First-principles data

r2SCAN run on BaMnO2(0 1 1) slab in Imma, orthorhombic finished: surface energy = 0.81 J/m2
r2SCAN run on Zn3MnVN4 in P1, triclinic finished: maximum on-site magnetic moment = 3.14 μ_B, Js = 0.00 T, absolute value of the spin polarization at EF = 0.00 %, magnetic energy difference ΔE = E_other − EFM (lowest-energy other order) = -19 meV per magnetic atom